{"compound": "trigonal Cd5MgSTe5", "space_group": "P3m1, no. 156", "system": "neutral tellurium vacancy (VTe) (site 4 of 5), 36-atom simulation cell", "method": "B1WC", "theoretical widest gap near the Fermi level [eV]": 1.495, "theoretical gap between filled and empty levels [eV]": 1.495}